## MgCN2 (magnesium cyanamide) (space group R-3m, no. 166), (01-12) facet
r2SCAN results
surface energy per unit area: 0.55 J/m²